Computed values

Formula	Symmetry	System	Method	Result
Pd$_3$Se	No. 63	-	DFT (r2SCAN)	magnetic moment 0.00 μ_B/atom
Cs6Ag3Ta2SbTe12	C2/c	-	hybrid DFT (HSE06)	calculated band gap including spin-orbit coupling 1.37 eV
NaMo$_3$O$_2$N$_2$	No. 11	-	DFT-PBEsol	bulk modulus B 224 GPa
BeScAlO$_4$	No. 62	-	DFT (r2SCAN)	rigidity modulus 118 GPa; E 296 GPa
V9Mn8Fe2	I4/mmm	-	DFT (r2SCAN)	rigidity modulus 91 GPa; E 209 GPa
Zr2GaSi3	Pmma	(111) surface	DFT (r2SCAN)	surface energy 1.42 J/m2
NbCoSi	No. 62	-	DFT-PBEsol	volume per atom 13.0 Å³/atom
Hf$_2$MnHg$_2$	No. 139	-	DFT (r2SCAN)	magnetic moment 0.00 μ_B/atom
BaLaYSnOS	No. 129	-	r2SCAN+rVV10	bulk modulus B 62 GPa
GaAlS$_2$	No. 160	-	r2SCAN+rVV10	magnetic moment 0.00 μ_B/atom
CsCaAlTe3	Cmcm	-	r2SCAN+rVV10	rigidity modulus 9 GPa; E 22 GPa
Al$_5$Si$_{18}$C$_{20}$PN$_4$	No. 6	-	DFT (r2SCAN)	volume per atom 10.4 Å³/atom
Cs$_2$PtO$_2$	No. 139	-	r2SCAN+rVV10	formation energy from the elements -1.20 eV atom⁻¹
CdBeSe$_2$	No. 33	-	hybrid DFT (HSE06)	calculated smallest direct gap 2.86 eV
Ag$_{13}$Cu$_4$Te$_3$I$_{15}$	No. 25	-	r2SCAN+rVV10	D$_{calc}$ 5.87 g/cm^3; decomposition energy ΔE$_d$ (compound minus competing phases) 75 meV atom⁻¹; energy of cohesion 2.65 eV atom⁻¹; Fermi-level density of states 0.47 per eV per atom
Y$_2$MgZrO$_6$	No. 14	-	r2SCANh	calculated band gap 5.96 eV
ZrMnSi	P-62m	-	DFT (r2SCAN)	magnetic moment 0.89 μ_B/atom
LaNbO4	P21/c	(10-2) surface	r2SCAN+rVV10	surface energy 1.10 J/m2
CaSc$_2$O$_3$F	No. 63	(130) surface	DFT-PBEsol	work function Φ 2.39 eV
Hf2Co2SbAs	I-42d	-	hybrid DFT (HSE06)	calculated band gap 1.59 eV
Ca2ZrO4	Pmc21	-	DFT (r2SCAN)	bulk modulus B 122 GPa
Li$_7$Ag$_2$As$_3$	No. 193	-	r2SCAN+rVV10	magnetic moment 0.00 μ_B/atom
Cu$_3$Sn$_4$I	No. 164	-	r2SCAN+rVV10	magnetic moment 0.00 μ_B/atom
CaLaAlO$_4$	No. 62	-	r2SCAN+U, at the ground state's structure	estimated energy separation from the Ce³⁺ 5d state to the conduction band minimum 0.04 eV